Calculated properties

Compound, Space group, System, lab value, Method, Result
ordered In₀.₅Al₀.₅Sb₀.₅As₀.₅, Pmm2, -, -, MACE-MPA-0 (machine-learned potential), wavenumber of the lowest-lying optical phonon at the Brillouin zone centre (negative if imaginary) 58.64 cm-1
BeCu₂GeO₄, I4̄, -, -, SevenNet-0 (machine-learned potential), wavenumber of the lowest-lying optical phonon at the Brillouin zone centre (negative if imaginary) -58.40 cm-1
In2AlPAs2, Imm2, -, -, PET-OMat-S (machine-learned potential), wavenumber of the lowest-lying optical phonon at the Brillouin zone centre (negative if imaginary) 52.37 cm-1
Os₄Al, I4/m, -, -, PET-OMat-S (machine-learned potential), wavenumber of the lowest-lying optical phonon at the Brillouin zone centre (negative if imaginary) 98.76 cm-1
MgCu₃, Pmmn, -, -, PET-MAD-S 1.6 (machine-learned potential), wavenumber of the lowest-lying optical phonon at the Brillouin zone centre (negative if imaginary) 99.84 cm-1
rhombohedral KNbO3, R3m, +2% biaxial strain in the (10-10) plane, "unstrained KNbO3 (Amm2): electronic permittivity 4.69, refractive index 2.3", DFT-PBEsol, wavenumber of the lowest-lying optical phonon at the Brillouin zone centre (negative if imaginary) 134.1 cm-1; mean electronic dielectric constant ε∞ 5.252; orientationally averaged refractive index in the long-wavelength limit 2.292
MoPt₃Co₂, P6̄m2, -, -, PET-OMat-S (machine-learned potential), wavenumber of the lowest-lying optical phonon at the Brillouin zone centre (negative if imaginary) 53.60 cm-1
Ni2Pt7, Fmmm, -, -, EAM (force field), wavenumber of the lowest-lying optical phonon at the Brillouin zone centre (negative if imaginary) 78.01 cm-1
Bi₈Te₃, R3̄m, -, -, GFN1-xTB (tight binding), wavenumber of the lowest-lying optical phonon at the Brillouin zone centre (negative if imaginary) 28.04 cm-1
Zr₃Sc₃Rh₄In₆, Amm2, -, -, MACE-MPA-0 (machine-learned potential), wavenumber of the lowest-lying optical phonon at the Brillouin zone centre (negative if imaginary) 47.05 cm-1
HfMnCoSn, F4̄3m, -, -, BEEF-vdW, wavenumber of the lowest-lying optical phonon at the Brillouin zone centre (negative if imaginary) 164.6 cm-1
Sr2Pd3CdBi4, P-4m2, -, -, DFT-PBEsol, wavenumber of the lowest-lying optical phonon at the Brillouin zone centre (negative if imaginary) -34.50 cm-1